{"formula": "Ni(iPr-dad)2 adsorbed on Ni/Si-terminated NiSi(111) precovered with 1.3 N(CH3)2 per nm²", "case": "1.54 nm² cell, iPr-dad: 1,4-diisopropyl-1,4-diazabutadiene", "xc": "rev-vdW-DF2", "shortest bond from adsorbate C to surface Si [Å]": 2.10, "longest C-C bond length within the adsorbate [Å]": 1.54, "longest Ni-N bond length within the adsorbate [Å]": 1.93, "longest C-N bond length within the adsorbate [Å]": 1.48}
{"formula": "CH₃ adsorbed on Si-terminated tetragonal MoSi₂(112) precovered with 4.0 N(CH₃)₂ per nm²", "case": "1.24 nm² cell", "xc": "rev-vdW-DF2", "shortest bond from adsorbate C to surface Si [Å]": 1.91, "C-H bond length within the adsorbate [Å]": 1.10}
{"formula": "CHCN adsorbed on Co/Si-terminated CoSi2(110)", "xc": "rev-vdW-DF2", "shortest bond from adsorbate C to surface Si [Å]": 1.94, "shortest bond from adsorbate C to surface Co [Å]": 2.15, "shortest bond from adsorbate N to surface Si [Å]": 1.88, "shortest bond from adsorbate N to surface Co [Å]": 2.09, "C-H bond length within the adsorbate [Å]": 1.09, "C-C bond length within the adsorbate [Å]": 1.36}